Calculated properties

Compound	Space group	System	Functional	Remark	Result
Ir11Ni	P-6m2	at p = 2 GPa	PBE	-	wavenumber of the lowest-lying optical phonon at the Brillouin zone centre (negative if imaginary) 24.71 cm-1
CdPt7	Fm-3m	-	PBEsol	-	arithmetic mean of the Voigt and Reuss shear moduli 71.28 GPa; Young's modulus (Voigt–Reuss–Hill average) 195.9 GPa; elastic stiffness constant C11 328.9 GPa; elastic stiffness constant C12 224.9 GPa; elastic stiffness constant C44 88.08 GPa
ordered Si0.5Ge0.5	Cm	-	SCAN	-	calculated smallest direct gap 0.748 eV
Ba2Mn2As2O	P63/mmc	-	PBE	not the ground state	calculated band-gap energy 0.00 eV
Ru2GeSi	P4/mmm	-2% biaxial strain in the (110) plane	revTPSS	doubtful	⟨vF⟩ 7.598 10⁵ m/s
SiGeP2O	P21	(010) biaxial strain, ε = +1.5%	r2SCAN	-	conduction-band effective mass 0.46 m₀
YAu2	I4/mmm	-	r2SCAN	-	density of states within about 0.2 eV of the Fermi energy 0.346 states/eV per atom; ⟨vF⟩ 6.866 10⁵ m/s
Li2SrSnS4	I-42m	at p = 3 GPa	PBE+D3	doubtful	conduction-band effective mass 0.86 m₀
YScAl2O6	P-3m1	-	SevenNet-l3i5 (machine-learned potential)	without LO-TO splitting	highest phonon wavenumber at q = 0 (without LO–TO splitting) 752 cm-1
h-BN	P63/mmc	ε_[11-20] = +1.2%, uniaxial	GFN1-xTB (tight binding)	-	strain energy 3.127 meV atom⁻¹; uniaxial normal stress (compression negative) 9.046 GPa
CdSiAsCl	P3m1	at p = 6 GPa	rev-vdW-DF2	-	a 3.965 Å; lattice constant c 13.29 Å; mass density 4.604 g/cm^3; mean nearest-neighbor separation 2.456 Å; shortest Cl–X distance (X in the first shell) 2.293 Å; distance from chlorine to the furthest atom in its first coordination sphere 2.680 Å
ordered ZnS0.75Te0.25	Cm	(001) biaxial strain, ε = -1%	r2SCAN	-	conduction-band effective mass 0.19 m₀